Simulation summary

## Ni5Al3 (Cmmm)
optB88-vdW//rev-vdW-DF2 results
remark: not checked against measurements
Gf at 200 °C (harmonic phonon calculation): -0.561 eV/atom
Gf at 300 °C (harmonic phonon calculation): -0.559 eV/atom
Gf at 400 °C (harmonic phonon calculation): -0.557 eV/atom